optB88-vdW run on intermetallic MgAgAl (space group Cmcm) (remark: doubtful: it includes the strain energy of another functional's geometry) finished: E_f = -0.10 eV atom⁻¹
PET-MAD-S 1.6 (machine-learned potential) run on In₅Ga₂P₃Bi₄ (space group R3m) finished: E_f = -0.06 eV atom⁻¹